Crystal, Theory, Remark, Si-Br distance in the transition state (breaking bond) [Å], Magnitude of the transition state's imaginary frequency (rigid slab) [cm-1], Net Bader charge on the adsorbate in the transition state [e], Zero-point correction to the forward barrier [eV]
cleavage of adsorbed SiBrCl2 into adsorbed SiCl2 and one Br adatom on the Si-terminated (021) face of TiSi2 in the C49 structure (lattice constants ordered a < c < b), rev-vdW-DF2, -, 3.43, 86, -0.86, -0.02
the reaction SiBr3N(CH3)2* → SiBr2N(CH3)2* + Br* on Si-terminated tetragonal MoSi2(112), rev-vdW-DF2, -, 2.38, 98, -0.34, -0.03
dissociation of adsorbed SiH2Br2 into adsorbed SiH2Br and Br on W(110), rev-vdW-DF2, it probably has a faster way to split; further bonds break past the saddle, 2.78, 70, -0.95, -0.06
SiHBr* → SiH* + Br* on the Si-terminated TaSi2(10-12) surface, rev-vdW-DF2, -, 2.81, 100, -0.45, -0.03
the reaction SiBrCl2* → SiCl2* + Br* on Si-terminated tetragonal WSi2(112), rev-vdW-DF2, the saddle is mainly another motion than the bond's breaking, 2.38, 6, -0.44, -0.02
decomposition of adsorbed SiBr2CH3 to adsorbed SiBrCH3 and adsorbed Br on silicon-terminated HfSi(210) (indexed with b < c < a), rev-vdW-DF2, -, 2.98, 97, -0.83, -0.01